Simulation summary

We ran optB88-vdW on 24R-silicon carbide in R3m (ε_biax = -3% in the (0001) plane) and found that its electron effective mass is 0.56 m_e. Experimentally, unstrained SiC (alpha, wurtzite, P63mc) has an electron mass of 0.6 m_e (300 K).
When ordered MoS₁.₅Se₀.₅ in P3̄m1 is calculated with PBE+D3(BJ), the electron effective mass is 0.68 m_e.
When ordered AlP₀.₂₅As₀.₅Sb₀.₂₅ in Cm is calculated with DFT (PBEsol) (remark: doubtful), the electron effective mass is 0.32 m_e.
When LuNbO4 in Cmmm is calculated with PW91, the electron effective mass is 0.89 m_e.
When ordered LiTa₀.₅Nb₀.₅O₃ in R3̄ (uniaxial [11̄00] strain of +2.4%, laterally clamped) is calculated with DFT (PBE) (remark: doubtful), the electron effective mass is 0.62 m_e.
We ran DFT (PBEsol) on Sr₂ScNbO₆ in P4/mmm (remark: doubtful) and found that its electron effective mass is 0.42 m_e.
When an isolated sheet of Bi₂SeTe₂ is calculated with MS2, the electron effective mass is 0.11 m_e.
When Ta2O5 in Pmmn is calculated with mBJ, the electron effective mass is 0.56 m_e.